Computed values

Q: What does HSE03 give for La3 Ru2 Si3 [C2/m, no. 12] (on the lattice of La3Ru2Ge3)?
A: The electronic density of states near the Fermi level (within about 0.2 eV) is 0.311 states/eV per atom.

Q: What does r2SCAN give for Au3 Cu1 [Pm-3m, no. 221] (remark: doubtful)?
A: The electronic density of states near the Fermi level (within about 0.2 eV) is 0.320 states/eV per atom.

Q: What does PBEsol give for Co4 Ir2 Mo1 W1 [Amm2, no. 38]?
A: The electronic density of states near the Fermi level (within about 0.2 eV) is 0.791 states/eV per atom, the DOS spin polarization near EF is 6.25 %, the polycrystalline shear modulus in the Voigt-Reuss-Hill approximation is 161.1 GPa, the modulus of elasticity (Hill average) is 413.3 GPa, the largest local magnetic moment (spin contribution) is 0.489 μB and the VRH Poisson's ratio is 0.283.

Q: What does r2SCAN give for Co3 Cu1 Pt2 [C2/m, no. 12]?
A: The electronic density of states near the Fermi level (within about 0.2 eV) is 0.647 states/eV per atom, the DOS spin polarization near EF is -56.09 % and the largest local magnetic moment (spin contribution) is 2.033 μB.

Q: What does r2SCAN give for Cu1 Ni1 Pd2 Sn4 [C2/m, no. 12] (-2.4% uniaxial strain along [001])?
A: The electronic density of states near the Fermi level (within about 0.2 eV) is 0.442 states/eV per atom, the E(ε) − E(0) is 2.333 meV/atom and the σ (uniaxial, tension positive) is -1.571 GPa.

Q: What does vdW-DF2 give for Ag1 Cu1 In2 Ni2 [P3m1, no. 156]?
A: The electronic density of states near the Fermi level (within about 0.2 eV) is 0.449 states/eV per atom.

Q: What does r2SCAN give for Al3 As2 B2 N3 [R3m, no. 160]?
A: The electronic density of states near the Fermi level (within about 0.2 eV) is 0.128 states/eV per atom.

Q: What does mBEEF give for C1 Ta1 Te2 V1 [P3m1, no. 156] (on the lattice of VTaCSe2)?
A: The electronic density of states near the Fermi level (within about 0.2 eV) is 0.352 states/eV per atom.